DFT results

* gaseous SnCl3(NSi2H6), name: trichloro(disilylamido)tin: binary-encounter-Bethe (BEB) theory on Hartree-Fock orbitals with an ωB97M-V threshold (remark: not checked against measurements) Maxwellian electron-impact ionization rate coefficient at T_e = 2 eV 3e-16 m³/s, Maxwellian electron-impact ionization rate coefficient at T_e = 3 eV 3.1e-15 m³/s, Maxwellian electron-impact ionization rate coefficient at T_e = 5 eV 2.5e-14 m³/s, Maxwellian electron-impact ionization rate coefficient at T_e = 10 eV 1.4e-13 m³/s
* gaseous InMeI, name: iodo(methyl)indium: binary-encounter-Bethe (BEB) theory on Hartree-Fock orbitals with an ωB97M-V threshold (remark: not checked against measurements) Maxwellian electron-impact ionization rate coefficient at T_e = 2 eV 9.2e-16 m³/s, Maxwellian electron-impact ionization rate coefficient at T_e = 3 eV 5.6e-15 m³/s, Maxwellian electron-impact ionization rate coefficient at T_e = 5 eV 2.8e-14 m³/s, Maxwellian electron-impact ionization rate coefficient at T_e = 10 eV 1.1e-13 m³/s
* gaseous AlCpCl2, name: dichloro(cyclopentadienyl)aluminium: binary-encounter-Bethe (BEB) theory on Hartree-Fock orbitals with an ωB97M-V threshold (remark: not checked against measurements) Maxwellian electron-impact ionization rate coefficient at T_e = 2 eV 4.5e-16 m³/s, Maxwellian electron-impact ionization rate coefficient at T_e = 3 eV 3.7e-15 m³/s, Maxwellian electron-impact ionization rate coefficient at T_e = 5 eV 2.5e-14 m³/s, Maxwellian electron-impact ionization rate coefficient at T_e = 10 eV 1.3e-13 m³/s
* gaseous RuF2Cl2, name: dichlorodifluororuthenium: binary-encounter-Bethe (BEB) theory on Hartree-Fock orbitals with an ωB97M-V threshold (remark: not checked against measurements; Hartree-Fock's electronic state may differ from DFT's; a ground state's spin is unsure) Maxwellian electron-impact ionization rate coefficient at T_e = 2 eV 9e-17 m³/s, Maxwellian electron-impact ionization rate coefficient at T_e = 3 eV 1.1e-15 m³/s, Maxwellian electron-impact ionization rate coefficient at T_e = 5 eV 9.2e-15 m³/s, Maxwellian electron-impact ionization rate coefficient at T_e = 10 eV 6e-14 m³/s